First-principles data

Compound  Case  Theory  Remark  Result
a stack of HfO2 on In-terminated InP(001)  interface 2, the lower cation-terminated (001) face of InP against HfO2  HISS  one small model of the interface; the same calculation in HSE06 missed its lab check  ΔE$_{v}$ (InP VBM − a-HfO$_{2}$ VBM) 1.92 eV; height of the amorphous HfO$_{2}$ conduction band edge above that of InP 2.74 eV
vertical heterostructure of one SnS$_{2}$ monolayer on one polar α-In$_{2}$Se$_{3}$-type Ga$_{2}$S$_{3}$ monolayer  1×1 on 1×1 cells, the polar layer strained to fit, the polar layer's dipole towards SnS2, which lies on its fourfold side  rev-vdW-DF2 with spin-orbit coupling  not checked against measurements  valence band offset (SnS$_{2}$ VBM minus polar-layer VBM) -1.164 eV; E$_{VBM}$(SnS$_{2}$) − E$_{vac}$(below the polar layer) -8.214 eV; conduction band edge difference (SnS$_{2}$ minus polar layer) -1.396 eV; vacuum-aligned CBM of SnS$_{2}$ (vacuum reference below the polar layer) -6.702 eV
stack of HfO2/SiO2 on Si(001) (model 2)  interface 2, the first interface of SiO2 with HfO2  HSE06  one small model of the interface; this method missed its lab check  valence band maximum of amorphous SiO$_{2}$ relative to that of amorphous HfO$_{2}$ -0.55 eV; ΔE$_{C}$ = E$_{C}$(a-HfO$_{2}$) − E$_{C}$(a-SiO$_{2}$) -1.37 eV
stack of Al2O3 on 4H-SiC(0001)  interface 2, the C face, (000-1), of 4H-SiC against Al2O3  TASK  one small model of the interface; the same calculation in HSE06 missed its lab check  valence band offset (VBM of 4H-SiC less that of amorphous Al2O3) 2.26 eV; conduction band offset (CBM of amorphous Al2O3 less that of 4H-SiC) 0.90 eV
In$_{0.5}$Al$_{0.5}$As grown pseudomorphically on In$_{0.5}$Ga$_{0.5}$As(001)  interface 1  HSE06  the alloy is an ordered stand-in; this method missed its lab check  valence band offset (VBM of In0.5Ga0.5As less that of In0.5Al0.5As) 0.22 eV
monolayer ZrSe2 on a polar monolayer of α-In2Se3-type In2S3  1×1 on 1×1 cells, the polar layer strained to fit, the polar layer's dipole towards ZrSe2, which lies on its fourfold side  r²SCAN+rVV10  not checked against measurements  valence band offset (ZrSe$_{2}$ VBM minus polar-layer VBM) -0.363 eV; E$_{VBM}$(ZrSe$_{2}$) − E$_{vac}$(below the polar layer) -7.659 eV; vacuum-aligned CBM of ZrSe$_{2}$ (vacuum reference below the polar layer) -6.830 eV
vertical heterostructure of one PtSe$_{2}$ monolayer on one polar α-In$_{2}$Se$_{3}$-type Ga$_{2}$S$_{3}$ monolayer  1×1 on 1×1 cells, the polar layer strained to fit, the polar layer's dipole away from PtSe2, which lies on its sixfold side  optB86b-vdW  not checked against measurements  valence band offset (PtSe$_{2}$ VBM minus polar-layer VBM) 1.331 eV; E$_{VBM}$(PtSe$_{2}$) − E$_{vac}$(below the polar layer) -4.471 eV
stack of nitrided SiO2 on Si(001)  interface 1  r2SCAN  one small model of the interface; the same calculation in HSE06 missed its lab check  ΔE$_{V}$ = E$_{V}$(Si) − E$_{V}$(a-SiO$_{2}$) 3.22 eV; conduction-band discontinuity ΔE$_{c}$, amorphous SiO$_{2}$ minus Si 2.38 eV
monolayer H-MoTe2 on a polar monolayer of α-In2Se3-type Ga2S3  1×1 on 1×1 cells, the polar layer strained to fit, the polar layer's dipole away from H-MoTe2, which lies on its sixfold side  optB86b-vdW  not checked against measurements  valence band offset (H-MoTe2's edge minus the polar layer's) 1.477 eV; valence band edge of H-MoTe2 relative to the vacuum below the polar layer -3.823 eV; conduction band offset (H-MoTe2's edge minus the polar layer's) 0.909 eV; conduction band edge of H-MoTe2 relative to the vacuum below the polar layer -2.647 eV
stack of Al2SiO5 on GaN(0001)  interface 1, the Ga face, (0001), of GaN against Al2SiO5  r2SCAN  one small model of the interface; the same calculation in HSE06 missed its lab check  ΔE$_{v}$ (GaN VBM − a-Al$_{2}$SiO$_{5}$ VBM) 0.51 eV; height of the amorphous Al$_{2}$SiO$_{5}$ conduction band edge above that of GaN 1.75 eV
monolayer MoS2 on a polar monolayer of α-In2Se3-type Ga2S3  2×2 on √3×√3 cells, rotated by 30°, the polar layer strained to fit, the polar layer's dipole towards MoS2, which lies on its fourfold side  optB86b-vdW  not checked against measurements  valence band offset (MoS$_{2}$ VBM minus polar-layer VBM) -0.381 eV; E$_{VBM}$(MoS$_{2}$) − E$_{vac}$(below the polar layer) -7.375 eV; conduction band edge difference (MoS$_{2}$ minus polar layer) -0.341 eV; vacuum-aligned CBM of MoS$_{2}$ (vacuum reference below the polar layer) -5.656 eV
Ge(001) substrate with a HfO$_{2}$ overlayer  interface 2, the lower (001) face of Ge against HfO2  TASK  one small model of the interface; the same calculation in HSE06 missed its lab check  ΔE$_{V}$ = E$_{V}$(Ge) − E$_{V}$(a-HfO$_{2}$) 1.36 eV; conduction-band discontinuity ΔE$_{c}$, amorphous HfO$_{2}$ minus Ge 3.23 eV
stack of SiO2 on the polar faces of 4H-SiC  interface 2, the C face, (000-1), of 4H-SiC against SiO2  r2SCAN  one small model of the interface; the same calculation in HSE06 missed its lab check  valence band offset (VBM of 4H-SiC less that of amorphous SiO2) 1.91 eV; conduction band offset (CBM of amorphous SiO2 less that of 4H-SiC) 1.85 eV
vertical stack of monolayer HfS$_{2}$ (top) and polar monolayer CuInP$_{2}$S$_{6}$ (bottom)  √3×√3 on 1×1 cells, rotated by 30°, the polar layer strained to fit, the polar layer's dipole towards HfS2, which lies on its side with the Cu  rev-vdW-DF2 with spin-orbit coupling  not checked against measurements  valence band offset (HfS$_{2}$ VBM minus polar-layer VBM) -0.322 eV; E$_{VBM}$(HfS$_{2}$) − E$_{vac}$(below the polar layer) -6.910 eV; conduction band edge difference (HfS$_{2}$ minus polar layer) -0.647 eV; vacuum-aligned CBM of HfS$_{2}$ (vacuum reference below the polar layer) -5.801 eV
stack of pseudomorphic Si0.75Ge0.25 on Si(001)  interface 1  r2SCAN  the same calculation in HSE06 missed its lab check  valence band offset (VBM of Si0.75Ge0.25 less that of Si) 0.24 eV
amorphous ZrO$_{2}$/Al$_{2}$O$_{3}$ bilayer with both layers amorphous  interface 2  r2SCAN  one small model of the interface; the same calculation in HSE06 missed its lab check  valence band maximum of amorphous ZrO$_{2}$ relative to that of amorphous Al$_{2}$O$_{3}$ -0.54 eV; ΔE$_{C}$ = E$_{C}$(a-Al$_{2}$O$_{3}$) − E$_{C}$(a-ZrO$_{2}$) 0.92 eV
vertical heterostructure of one WS$_{2}$ monolayer on one polar α-In$_{2}$Se$_{3}$-type Al$_{2}$Se$_{3}$ monolayer  2×2 on √3×√3 cells, rotated by 30°, the polar layer strained to fit, the polar layer's dipole towards WS2, which lies on its fourfold side  r²SCAN+rVV10  not checked against measurements  valence band offset (WS$_{2}$ VBM minus polar-layer VBM) -1.105 eV; E$_{VBM}$(WS$_{2}$) − E$_{vac}$(below the polar layer) -7.743 eV; conduction band edge difference (WS$_{2}$ minus polar layer) -1.105 eV; vacuum-aligned CBM of WS$_{2}$ (vacuum reference below the polar layer) -5.910 eV
AlAs grown pseudomorphically on GaAs(001)  interface 2  HISS  the same calculation in HSE06 missed its lab check  valence band offset (VBM of GaAs less that of AlAs) 0.56 eV
Al$_{0.5}$Ga$_{0.5}$N grown pseudomorphically on GaN(0001)  interface 2, the N face, (000-1), of GaN against Al0.5Ga0.5N  r2SCAN  the alloy is an ordered stand-in; the same calculation in HSE06 missed its lab check  valence band offset (VBM of GaN less that of Al0.5Ga0.5N) 0.33 eV
amorphous La$_{2}$O$_{3}$/HfO$_{2}$ bilayer with both layers amorphous  interface 2  HISS  one small model of the interface; the same calculation in HSE06 missed its lab check  valence band maximum of amorphous La$_{2}$O$_{3}$ relative to that of amorphous HfO$_{2}$ 0.89 eV; ΔE$_{C}$ = E$_{C}$(a-HfO$_{2}$) − E$_{C}$(a-La$_{2}$O$_{3}$) 0.11 eV
a stack of pseudomorphic Ge on Si(001)  interface 1  TASK  the same calculation in HSE06 missed its lab check  valence band offset (VBM of Ge less that of Si) 0.94 eV
stack of SiO2 on relaxed Si0.5Ge0.5(001)  interface 2  HSE06  one small model of the interface; the alloy is an ordered stand-in; this method missed its lab check  ΔE$_{v}$ (Si$_{0.5}$Ge$_{0.5}$ VBM − a-SiO$_{2}$ VBM) 4.26 eV; height of the amorphous SiO$_{2}$ conduction band edge above that of Si$_{0.5}$Ge$_{0.5}$ 2.28 eV
Al$_{0.25}$Ga$_{0.75}$N grown pseudomorphically on GaN(0001)  interface 1, the Ga face, (0001), of GaN against Al0.25Ga0.75N  TASK  the alloy is an ordered stand-in; the same calculation in HSE06 missed its lab check  valence band offset (VBM of GaN less that of Al0.25Ga0.75N) 0.22 eV
amorphous Y$_{2}$O$_{3}$/SiO$_{2}$ bilayer with both layers amorphous  interface 1  HSE06  one small model of the interface; this method missed its lab check  valence band maximum of amorphous Y$_{2}$O$_{3}$ relative to that of amorphous SiO$_{2}$ 1.42 eV; ΔE$_{C}$ = E$_{C}$(a-SiO$_{2}$) − E$_{C}$(a-Y$_{2}$O$_{3}$) 0.90 eV
stack of SiO2 on diamond(111)  interface 1  HISS  one small model of the interface; the same calculation in HSE06 missed its lab check  valence band offset (VBM of diamond less that of amorphous SiO2) 3.89 eV; conduction band offset (CBM of amorphous SiO2 less that of diamond) -1.36 eV
a stack of amorphous HfO2 on monolayer WSe2  interface 2  r²SCAN+rVV10  one small model of the interface; the same calculation in HSE06 missed its lab check  valence band offset (VBM of monolayer WSe2 less that of amorphous HfO2) 1.77 eV; conduction band offset (CBM of amorphous HfO2 less that of monolayer WSe2) 1.23 eV
monolayer H-WTe2 on a polar monolayer of α-In2Se3  2×2 on √3×√3 cells, rotated by 30°, the polar layer strained to fit, the polar layer's dipole towards H-WTe2, which lies on its fourfold side  optB86b-vdW  not checked against measurements  valence band offset (H-WTe2's edge minus the polar layer's) 0.337 eV; valence band edge of H-WTe2 relative to the vacuum below the polar layer -6.139 eV; conduction band offset (H-WTe2's edge minus the polar layer's) 0.555 eV; conduction band edge of H-WTe2 relative to the vacuum below the polar layer -4.995 eV
vertical heterostructure of one ZrS$_{2}$ monolayer on one polar α-In$_{2}$Se$_{3}$-type Ga$_{2}$Se$_{3}$ monolayer  1×1 on 1×1 cells, the polar layer strained to fit, the polar layer's dipole towards ZrS2, which lies on its fourfold side  rev-vdW-DF2 with spin-orbit coupling  not checked against measurements; rough, as the gap is nearly or fully closed  valence band offset (ZrS$_{2}$ VBM minus polar-layer VBM) -1.088 eV; E$_{VBM}$(ZrS$_{2}$) − E$_{vac}$(below the polar layer) -6.901 eV; conduction band edge difference (ZrS$_{2}$ minus polar layer) -0.951 eV; vacuum-aligned CBM of ZrS$_{2}$ (vacuum reference below the polar layer) -5.866 eV
vertical heterostructure of one BN monolayer on one polar α-In$_{2}$Se$_{3}$-type Al$_{2}$Se$_{3}$ monolayer  √7×√7 on √3×√3 cells, rotated by 11°, the polar layer strained to fit, the polar layer's dipole away from BN, which lies on its sixfold side  HSE06 on r²SCAN+rVV10 geometries  not checked against measurements  valence band offset (BN VBM minus polar-layer VBM) 0.525 eV; E$_{VBM}$(BN) − E$_{vac}$(below the polar layer) -4.837 eV
monolayer H-MoTe2 on a polar monolayer of α-In2Se3  2×2 on √3×√3 cells, rotated by 30°, the polar layer strained to fit, the polar layer's dipole towards H-MoTe2, which lies on its fourfold side  rev-vdW-DF2  not checked against measurements  valence band offset (H-MoTe2's edge minus the polar layer's) 0.165 eV; valence band edge of H-MoTe2 relative to the vacuum below the polar layer -6.328 eV
stack of SiO2 on GaN(1-100)  interface 2  HISS  one small model of the interface; the same calculation in HSE06 missed its lab check  ΔE$_{v}$ (GaN VBM − a-SiO$_{2}$ VBM) 1.50 eV; height of the amorphous SiO$_{2}$ conduction band edge above that of GaN 2.99 eV
a stack of HfO2/SiO2 on Si0.5Ge0.5(001) strained to Si  interface 2, the first interface of SiO2 with HfO2  HSE06  one small model of the interface; the alloy is an ordered stand-in; this method missed its lab check  valence band maximum of amorphous SiO$_{2}$ relative to that of amorphous HfO$_{2}$ -0.30 eV; ΔE$_{C}$ = E$_{C}$(a-HfO$_{2}$) − E$_{C}$(a-SiO$_{2}$) -1.61 eV